Simulation summary

| Crystal | Case | Theory | Remark | Result |
|---|---|---|---|---|
| COH/Ir(111) | - | rev-vdW-DF2 | - | sum of net atomic Bader charges over the adsorbate -0.21 e; work-function difference between the surface with and without the adsorbate, one adsorbate per 1.03 nm² -0.36 eV; ω_max of the adsorbate (harmonic) 3553 cm⁻¹ |
| O2 adsorbed on the Ru(0001) surface at an ethylbenzene precoverage of 1.3 nm⁻² | 1.59 nm² cell, PhEt: ethylbenzene | rev-vdW-DF2 | an adsorbed state may be short-lived | sum of net atomic Bader charges over the adsorbate -0.97 e; adsorbate-induced work function change 0.16 eV; ω_max of the adsorbate (harmonic) 650 cm⁻¹ |
| H2O adsorbed on hydroxylated α-Al2O3(1-102), with 4.1 terminal OH and 4.1 bridging OH per nm² | molecularly adsorbed at 0.82 per nm² | r2SCAN+rVV10 | - | adsorbate charge state from Bader charge analysis (net charge, electron gain negative) -0.06 e; vacuum energy level shift on adsorption -0.24 eV |
| adsorbed ZrCl4 on CH3-terminated amorphous SiO2, with 4.1 CH3 per nm² bonded to surface Si | molecularly adsorbed at 0.69 per nm² | r2SCAN+rVV10 | one small patch, and a learned potential made the glass; at best metastable, as a reacted form is lower in r2SCAN+rVV10 | adsorbate charge state from Bader charge analysis (net charge, electron gain negative) -0.06 e; vacuum energy level shift on adsorption 1.04 eV |
| CHCHCHCO/Rh(111) | - | rev-vdW-DF2 | - | sum of net atomic Bader charges over the adsorbate -0.63 e; work-function difference between the surface with and without the adsorbate, one adsorbate per 1.01 nm² -0.48 eV; ω_max of the adsorbate (harmonic) 3059 cm⁻¹ |
| CH3CH adsorbed on Si-terminated IrSi(011) (axes b < a < c) | - | rev-vdW-DF2 | - | sum of net atomic Bader charges over the adsorbate -0.72 e; work-function difference between the surface with and without the adsorbate, one adsorbate per 1.57 nm² -0.18 eV; ω_max of the adsorbate (harmonic) 2981 cm⁻¹ |
| benzaldehyde adsorbed on Si(100)-(2×1), with one OH and one H on each dimer, and every OH on the same side of the row | coverage 0.85 per nm², intact | r2SCAN+rVV10 | at best metastable, as a reacted form is lower in r2SCAN+rVV10 | adsorbate charge state from Bader charge analysis (net charge, electron gain negative) 0.05 e; vacuum energy level shift on adsorption -0.38 eV |
| CH2CHCH2O/Cu(111) | - | rev-vdW-DF2 | - | sum of net atomic Bader charges over the adsorbate -0.56 e; work-function difference between the surface with and without the adsorbate, one adsorbate per 0.9 nm² -0.82 eV; ω_max of the adsorbate (harmonic) 3115 cm⁻¹ |